Calculated properties

compound  symmetry  system  method  remark  result  measured
W₃TiS₆Se₂  Imm2  -  GFN1-xTB (tight binding)  -  density of electronic states g(E) within roughly 0.4 eV on either side of the Fermi level 0.441 states/eV per atom  -
KLaHfZrO₆  F-43m  -  DFT-PBE  doubtful  direction-averaged hole mass mh (harmonic mean) 1.310 m_0  -
CaCl2  Fm-3m  -  DFT-PBE  -  static k value 11  CaCl2 (deformed rutile, Pnnm): static permittivity 10.5
Al₄P₂AsSb  Pmm2  -1% uniaxial strain along [010]  DFT-r2SCAN  -  energy difference ΔE with respect to the unstrained lattice 0.898 meV per atom; tension-positive uniaxial stress -1.222 GPa  -
SnGeSeTe  Pmc21  -2% biaxial strain in the (100) plane  rev-vdW-DF2  doubtful: the gap is so narrow that the bands may be inverted  electron effective mass m* 0.16 m_0  -
Zr₄HfO₁₀  R-3m  -  SevenNet-l3i5 (machine-learned potential)  -  c44 140.7 GPa; Hill-averaged Poisson ratio 0.320; polycrystalline longitudinal sound velocity 7.264 km/s; isotropic aggregate VS 3.736 km/s; Debye temperature ΘD from the average sound velocity 555.4 K  -
Cd₂Zn₂S₃Se  P3m1  +3.6% uniaxial strain along [1-100]  GW (G0W0 from PBE)  -  theoretical electronic band gap 1.5 eV  -
WVO₄  Pnc2  -  SevenNet-0 (machine-learned potential)  -  volume 11 Å³ per atom  -
CoRu₃Si₈  Pm-3m  -  DFT-PBE  -  volume 15 Å³ per atom  -
chalcopyrite MgSiN₂  -  +0.5% uniaxial strain along [001]  DFT-PBE  -  electron effective mass m* 0.42 m_0  -
Na2Al2SiPb  P4mm  -  DFT-PBE  doubtful  density of electronic states g(E) within roughly 0.2 eV on either side of the Fermi level 0.195 states/eV per atom  -
Cr₂CdBi  Fmmm  -  DFT-PBE  -  unit-cell edge length a 8.040 Å; unit cell dimension b 8.541 Å; cell length c 9.562 Å  -
ThSi  P6₃/mmc  +3% uniaxial strain along [0001], other dimensions held  DFT-PBEsol  -  density of electronic states g(E) within roughly 0.2 eV on either side of the Fermi level 0.341 states/eV per atom; average Fermi velocity 2.687 10⁵ m/s; energy difference ΔE with respect to the unstrained lattice 15.33 meV per atom; tension-positive uniaxial stress 4.945 GPa  -
Sc2O3  C2/m  -  DFT-r2SCAN  -  closest interatomic contact involving scandium 1.998 Å  -
Cd₄Fe₆MoO₁₆  C2  -  DFT-r2SCAN  -  maximum site-projected spin moment 4.000 μB  -
SiGe  P6₃/mmc  -  DFT-PBEsol  -  average Fermi velocity 11.67 10⁵ m/s; total-energy difference E − E_Pm 261.6 meV per atom  -